{"formula": "amorphous RuO2 film on Ru(0001) bearing 3.8 OH/nm² (model of the native oxide on Ru)", "case": "reaction pyridine → C5H4N* + H* (by C-H scission), 10 Pa gas pressure, 1.57 nm² cell", "xc": "transition-state theory on r2SCAN+rVV10", "remark": "this method missed its lab check on sticking probabilities; includes a rearrangement of the surface; one patch of a glass that a learned potential made; the product can fall back, so it assumes a further step that takes 1 s; with estimated vibrations", "log10(r_net / s⁻¹) per site at 150 °C, competing reactions neglected": -14.8, "log10(r_net / s⁻¹) per site at 250 °C, competing reactions neglected": -12.2, "log10(r_net / s⁻¹) per site at 350 °C, competing reactions neglected": -10.7, "log10(r_net / s⁻¹) per site at 450 °C, competing reactions neglected": -10.9}
{"formula": "Ga-doped monoclinic Hf0.5Zr0.5O2 (P21/c) with Ga on 6.25% of cation sites and charge-compensating vacancies on 1.56% of O sites", "case": "+2% biaxial strain relative to the polar phase's (001) plane, lowest-energy orientation for this phase, one Hf15Zr15Ga2O63 SQS cell", "xc": "r2SCAN+rVV10", "remark": "not checked against measurements", "calculated E_gap (counting any defect levels) [eV]": 4.2}
{"formula": "BOC(CH3)(CHC(CH3)(O))* on Mo(110)", "xc": "optB88-vdW//rev-vdW-DF2", "remark": "the same calculation in rev-vdW-DF2 missed its lab check; some starts fell apart, so it may be short-lived", "ΔE_form (ref. BH3(g), H2O(g), CH4(g), H2(g)) [eV]": 1.52}
{"formula": "non-crystalline In–Ga–Zn oxide with [In]:[Ga]:[Zn] = 1:3:2", "case": "O atom (of those within 4 Å) whose 1s level changes most at an O vacancy holding one H (charge -1; with two electrons trapped on metals)", "xc": "r2SCAN ΔSCF", "remark": "not checked against measurements; a learned potential made the glass; without the cell's charged background, about 0.2 eV higher per unit of positive charge; some sites may ionize in a larger cell; some sites aren't minima in HSE06; some sites include a lasting rearrangement of the glass; most sites are probably less stable than at charge +1", "average O 1s chemical shift from the mean oxygen binding energy in the defect-free film (17 sites) [eV]": -0.31, "O 1s chemical shift with respect to the average O 1s binding energy in the defect-free film, lowest of 17 sites [eV]": -1.13, "maximum ΔEB(O 1s) over 17 sites, referenced to the mean for O in the defect-free film [eV]": 0.42}
{"formula": "freestanding (011)-oriented ZrO2 thin film 4 cation layers thick, cut from the ferroelectric orthorhombic Pca2_1 phase", "case": "Ps along c, 1 × (OH⁻ on the + face, H⁺ on the − face) adsorbed per cell of area 38 Å²", "xc": "one-shot HSE06 on r2SCAN+rVV10 orbitals and geometries", "remark": "this method missed its lab check; sensitive to the arrangement of H; the k-mesh can miss a band edge", "ionisation energy I from bulk Ev at the surface with positive bound charge [eV]": 7.91, "ionization energy from the bulk VBM at the negative polar surface [eV]": 6.86}
{"formula": "Au interstitial in a-Zr61Ni39", "case": "atom relaxed after insertion at the largest voids, unweighted mean over sites", "xc": "DFT (r2SCAN)", "remark": "this method missed its lab check; a learned potential made the glass; single hops understate the barrier to diffusion", "minimum single-hop barrier [eV]": 0.89}
{"formula": "a-SiO2 with a surface OH coverage of 4.1 per nm²", "case": "reaction O-H* + Ru(acac)2(CO)2 → O-Ru(acac)(CO)2* + Hacac (Ru(acac)2(CO)2 = bis(acetylacetonato)dicarbonylruthenium), 10 Pa gas pressure, 1.45 nm² cell", "xc": "transition-state theory on HSE06-D3(BJ)//r2SCAN+rVV10", "remark": "not checked against measurements; one patch of a glass that a learned potential made; the slab has a lower form", "−kB d ln k_des/d(1/T) of the gaseous product at 250 °C [eV]": 1.69, "log10[k_des(product) (s⁻¹)] at 250 °C": 2.6}
{"formula": "β-Ga2O3 (C2/m) with In on 8.33% of the Ga sites (3.2×10²¹ cm⁻³)", "case": "periodic array of neutral dopants, site beside 6 O, at the undoped r2SCAN lattice, no spin-orbit coupling", "xc": "DFT (r2SCAN)", "remark": "not checked against measurements", "shift of the valence band maximum on doping, referenced to the host atomic cores [eV]": -0.035, "unfolded spectral weight of the valence band maximum [%]": 94, "In contribution to the valence band maximum [%]": 0.7, "ΔEC on doping (host-core aligned) [eV]": 0.020, "Bloch character retained by the conduction band edge [%]": 99, "projection of the CBM state onto In [%]": 7.2}
{"formula": "gas-phase reaction PH2(SMe) → PH + MeSH", "xc": "CCSD(T)//PBE0-D3(BJ)", "remark": "not checked against measurements", "reaction enthalpy at 298 K [kJ/mol]": 220.2}
{"formula": "hexagonal RhTe", "sg": "P63/mmc, hexagonal", "case": "relaxed using the r2SCAN functional", "xc": "r2SCAN+SOC", "ρ₀λ product along a (constant mean free path approximation) [×10⁻¹⁶ Ω m²]": 12.6, "ρλ along the c axis at constant λ [×10⁻¹⁶ Ω m²]": 8.65, "ρ×λ figure of merit (constant mean free path, from the isotropic average of the conductivity tensor) [×10⁻¹⁶ Ω m²]": 11.0}
{"formula": "hydrogen atom transfer from adsorbed cyclo[CH2CH2CHCHCH] to the Co/Si-terminated CoSi2(110) surface to leave adsorbed cyclopentadiene", "xc": "harmonic transition-state theory on RPBE//rev-vdW-DF2", "remark": "the barrier may be too low, as DFT didn't follow the whole path", "log10 k_fwd (s⁻¹) at 200 °C": 5.1, "log10 k_fwd (s⁻¹) at 300 °C": 6.4, "log10 k_fwd (s⁻¹) at 400 °C": 7.3, "log10 kb (s⁻¹ per site, unit coverages) at 300 °C": 7.1}
{"formula": "zinc-blende BP", "case": "interstitial titanium atom, best-case growth conditions for incorporation, μ_Ti = -2.24 eV with the elemental standard state as zero", "xc": "r2SCAN with HSE06 band edges", "remark": "a lower state may be missing; an unsure finite-size correction; not checked against measurements", "defect formation energy at the valence band maximum (q = +3) [eV]": 5.52}